First-principles data

r2SCAN predicts that Sc6CrBi2 [P-62m, No. 189] has a Sc 3d orbital occupancy per atom of 1.8, an occupied Sc 3d band center relative to the Fermi level of -1.30 eV, a Cr 3d orbital occupancy per atom of 5.1, an occupied Cr 3d band center relative to the Fermi level of -1.72 eV, a Bi 6s orbital occupancy per atom of 1.7 and an occupied Bi 6s band center relative to the Fermi level of -11.51 eV.
r2SCAN gives MoPd2Au2 [P-3m1] a Mo 4d orbital occupancy per atom of 5.1, an occupied Mo 4d band center relative to the Fermi level of -2.71 eV, a Pd 4d orbital occupancy per atom of 9.2, an occupied Pd 4d band center relative to the Fermi level of -3.05 eV, an Au 5d orbital occupancy per atom of 9.7 and an occupied Au 5d band center relative to the Fermi level of -4.30 eV.
r2SCAN gives PmBiO4 [C2/c] a Pm 5d orbital occupancy per atom of 1.1, a DOS-weighted average of E − E_VBM over occupied Pm 5d states of -2.28 eV, a Bi 6s orbital occupancy per atom of 1.1, a DOS-weighted average of E − E_VBM over occupied Bi 6s states of -8.50 eV, a Bi 6p orbital occupancy per atom of 1.1 and a DOS-weighted average of E − E_VBM over occupied Bi 6p states of -3.73 eV.
r2SCAN gives EuSbO2Br [Cmcm, No. 63] a Sb 5p orbital occupancy per atom of 1.6, a DOS-weighted average of E − E_VBM over occupied Sb 5p states of -6.53 eV, an O 2p orbital occupancy per atom of 4.8, a DOS-weighted average of E − E_VBM over occupied O 2p states of -6.04 eV, a Br 4p orbital occupancy per atom of 5.4 and a DOS-weighted average of E − E_VBM over occupied Br 4p states of -5.23 eV.
r2SCAN predicts that Tl2TmF5 [Immm] has a F 2p orbital occupancy per atom of 5.6 and a DOS-weighted average of E − E_VBM over occupied F 2p states of -2.89 eV.
r2SCAN+rVV10 gives CdS [P42/mnm, No. 136] a Cd 4d orbital occupancy per atom of 10, a DOS-weighted average of E − E_VBM over occupied Cd 4d states of -7.49 eV, a S 3p orbital occupancy per atom of 5.2 and a DOS-weighted average of E − E_VBM over occupied S 3p states of -1.90 eV.
r2SCAN+rVV10 gives Te3Se [Pmmn, No. 59] a Te 5s orbital occupancy per atom of 1.9, an occupied Te 5s band center relative to the Fermi level of -11.52 eV, a Te 5p orbital occupancy per atom of 3.9, an occupied Te 5p band center relative to the Fermi level of -3.42 eV, a Se 4p orbital occupancy per atom of 4.3 and an occupied Se 4p band center relative to the Fermi level of -3.25 eV.
r2SCAN gives RbLuP2O7 [P21/c, No. 14] a P 3p orbital occupancy per atom of 1.1, a DOS-weighted average of E − E_VBM over occupied P 3p states of -5.03 eV, an O 2p orbital occupancy per atom of 5.0 and a DOS-weighted average of E − E_VBM over occupied O 2p states of -2.63 eV.
r2SCAN predicts that CaLaMgAg [P4mm, No. 99] has a La 5d orbital occupancy per atom of 2.7, an occupied La 5d band center relative to the Fermi level of -1.22 eV, a La 4f orbital occupancy per atom of 0.1, an occupied La 4f band center relative to the Fermi level of -0.97 eV, an Ag 4d orbital occupancy per atom of 9.8 and an occupied Ag 4d band center relative to the Fermi level of -4.95 eV.
r2SCAN+rVV10 predicts that C7H18Br2N4OPdS [P-1, No. 2] has a C 2p orbital occupancy per atom of 3.0, a DOS-weighted average of E − E_VBM over occupied C 2p states of -5.41 eV, an O 2p orbital occupancy per atom of 4.9, a DOS-weighted average of E − E_VBM over occupied O 2p states of -2.97 eV, a S 3p orbital occupancy per atom of 2.7 and a DOS-weighted average of E − E_VBM over occupied S 3p states of -4.58 eV.
r2SCAN gives RhIr2Pt [P4mm, No. 99] a Rh 4d orbital occupancy per atom of 8.2, an occupied Rh 4d band center relative to the Fermi level of -3.00 eV, an Ir 5d orbital occupancy per atom of 7.8, an occupied Ir 5d band center relative to the Fermi level of -3.97 eV, a Pt 5d orbital occupancy per atom of 8.9 and an occupied Pt 5d band center relative to the Fermi level of -3.88 eV.
r2SCAN predicts that ScMg2Sn2 [Cmcm, No. 63] has a Sc 3d orbital occupancy per atom of 2.0, an occupied Sc 3d band center relative to the Fermi level of -1.54 eV, a Sn 5s orbital occupancy per atom of 1.6, an occupied Sn 5s band center relative to the Fermi level of -7.24 eV, a Sn 5p orbital occupancy per atom of 3.1 and an occupied Sn 5p band center relative to the Fermi level of -2.70 eV.
r2SCAN+rVV10 gives K3BSe3 [C2/c, No. 15] a K 3p orbital occupancy per atom of 6.0, a DOS-weighted average of E − E_VBM over occupied K 3p states of -13.49 eV, a B 2p orbital occupancy per atom of 2.3, a Se 4p orbital occupancy per atom of 4.8 and a DOS-weighted average of E − E_VBM over occupied Se 4p states of -1.63 eV.
r2SCAN+rVV10 predicts that SrMg5Sb4 [P-3m1, No. 164] has a Sb 5s orbital occupancy per atom of 1.8, a DOS-weighted average of E − E_VBM over occupied Sb 5s states of -9.10 eV, a Sb 5p orbital occupancy per atom of 5.0 and a DOS-weighted average of E − E_VBM over occupied Sb 5p states of -2.15 eV.
r2SCAN predicts that Sc5Mg2RuRh2 [P4/mbm, No. 127] has a Sc 3d orbital occupancy per atom of 1.9, an occupied Sc 3d band center relative to the Fermi level of -1.90 eV, a Ru 4d orbital occupancy per atom of 7.6, an occupied Ru 4d band center relative to the Fermi level of -2.05 eV, a Rh 4d orbital occupancy per atom of 8.6 and an occupied Rh 4d band center relative to the Fermi level of -2.79 eV.
r2SCAN gives Ca2IrPd3Si4 [P-4m2, No. 115] an Ir 5d orbital occupancy per atom of 8.2, an occupied Ir 5d band center relative to the Fermi level of -3.51 eV, a Pd 4d orbital occupancy per atom of 9.3, an occupied Pd 4d band center relative to the Fermi level of -4.32 eV, a Si 3p orbital occupancy per atom of 3.0 and an occupied Si 3p band center relative to the Fermi level of -3.72 eV.
r2SCAN+rVV10 gives LaAgSb [P63/mmc] a Sb 5s orbital occupancy per atom of 1.5, an occupied Sb 5s band center relative to the Fermi level of -9.98 eV, a Sb 5p orbital occupancy per atom of 3.8 and an occupied Sb 5p band center relative to the Fermi level of -2.91 eV.
r2SCAN gives Rh2Al8Ge [C2/m, No. 12] a Rh 4d orbital occupancy per atom of 8.5, an occupied Rh 4d band center relative to the Fermi level of -3.46 eV, an Al 3p orbital occupancy per atom of 2.0, an occupied Al 3p band center relative to the Fermi level of -4.36 eV, a Ge 4s orbital occupancy per atom of 1.3 and an occupied Ge 4s band center relative to the Fermi level of -8.48 eV.
r2SCAN+U predicts that Mg6MnFeO8 [P4/mmm, No. 123] has a Mn 3d orbital occupancy per atom of 5.2, a DOS-weighted average of E − E_VBM over occupied Mn 3d states of -3.00 eV, a Fe 3d orbital occupancy per atom of 6.2, a DOS-weighted average of E − E_VBM over occupied Fe 3d states of -3.42 eV, an O 2p orbital occupancy per atom of 5.5 and a DOS-weighted average of E − E_VBM over occupied O 2p states of -4.53 eV.
r2SCAN+U predicts that CaLa2Mn3O9 [P-3c1, No. 165] has a La 5d orbital occupancy per atom of 1.2, an occupied La 5d band center relative to the Fermi level of -4.24 eV, a La 4f orbital occupancy per atom of 0.2, an occupied La 4f band center relative to the Fermi level of -3.31 eV, a Mn 3d orbital occupancy per atom of 4.9 and an occupied Mn 3d band center relative to the Fermi level of -4.55 eV.
r2SCAN predicts that Co2GeSi [P21] has a Si 3p orbital occupancy per atom of 2.8 and an occupied Si 3p band center relative to the Fermi level of -5.14 eV.
r2SCAN predicts that Ni4Ga3 [R-3, No. 148] has a Ni 3d orbital occupancy per atom of 8.9, an occupied Ni 3d band center relative to the Fermi level of -2.05 eV, a Ga 4s orbital occupancy per atom of 1.1, an occupied Ga 4s band center relative to the Fermi level of -7.73 eV, a Ga 4p orbital occupancy per atom of 2.4 and an occupied Ga 4p band center relative to the Fermi level of -4.62 eV.
r2SCAN+U predicts that Mn7SbO8(AsO4) [Imma] has a Mn 3d orbital occupancy per atom of 5.2, a DOS-weighted average of E − E_VBM over occupied Mn 3d states of -2.97 eV, a Sb 5s orbital occupancy per atom of 0.7, a DOS-weighted average of E − E_VBM over occupied Sb 5s states of -9.54 eV, a Sb 5p orbital occupancy per atom of 1.1 and a DOS-weighted average of E − E_VBM over occupied Sb 5p states of -6.45 eV.
r2SCAN+rVV10 predicts that C8H16Br4S2Te [P21/c, No. 14] has a C 2p orbital occupancy per atom of 3.2, a H 1s orbital occupancy per atom of 0.7, a DOS-weighted average of E − E_VBM over occupied H 1s states of -5.30 eV, a Te 5s orbital occupancy per atom of 2.0, a DOS-weighted average of E − E_VBM over occupied Te 5s states of -10.94 eV and a Te 5p orbital occupancy per atom of 2.9.
r2SCAN gives NiPt2 [Pnma, No. 62] a Ni 3d orbital occupancy per atom of 8.7, an occupied Ni 3d band center relative to the Fermi level of -2.24 eV, a Pt 5d orbital occupancy per atom of 9.0 and an occupied Pt 5d band center relative to the Fermi level of -3.54 eV.
r2SCAN predicts that La2WN4 [Fddd, No. 70] has a N 2p orbital occupancy per atom of 4.0 and a DOS-weighted average of E − E_VBM over occupied N 2p states of -1.94 eV.
r2SCAN predicts that PbGe(BO3)2 [R-3, No. 148] has a Ge 4p orbital occupancy per atom of 1.0, a DOS-weighted average of E − E_VBM over occupied Ge 4p states of -6.01 eV, a B 2p orbital occupancy per atom of 1.0, a DOS-weighted average of E − E_VBM over occupied B 2p states of -4.98 eV, an O 2p orbital occupancy per atom of 5.0 and a DOS-weighted average of E − E_VBM over occupied O 2p states of -3.25 eV.
r2SCAN+rVV10 gives Rb3Nd2TbTe6 [C2/m, No. 12] a Rb 4p orbital occupancy per atom of 6.0, a DOS-weighted average of E − E_VBM over occupied Rb 4p states of -11.06 eV, a Nd 5d orbital occupancy per atom of 1.8, a Tb 5d orbital occupancy per atom of 1.8, a Te 5s orbital occupancy per atom of 1.7 and a DOS-weighted average of E − E_VBM over occupied Te 5s states of -9.93 eV.
r2SCAN predicts that CrPaO5 [C2, No. 5] has a Cr 3d orbital occupancy per atom of 3.9, a DOS-weighted average of E − E_VBM over occupied Cr 3d states of -3.79 eV, a Pa 6d orbital occupancy per atom of 1.5, a DOS-weighted average of E − E_VBM over occupied Pa 6d states of -3.79 eV, a Pa 5f orbital occupancy per atom of 1.4 and a DOS-weighted average of E − E_VBM over occupied Pa 5f states of -2.45 eV.
r2SCAN gives HfPd3In2 [Cmmm, No. 65] an In 5p orbital occupancy per atom of 2.2 and an occupied In 5p band center relative to the Fermi level of -3.55 eV.
r2SCAN gives Zr3Pd4Ga4 [Immm, No. 71] a Ga 4p orbital occupancy per atom of 2.3 and an occupied Ga 4p band center relative to the Fermi level of -3.24 eV.
r2SCAN gives LaSc3Cu8 [P3m1, No. 156] a Cu 3d orbital occupancy per atom of 9.7 and an occupied Cu 3d band center relative to the Fermi level of -3.21 eV.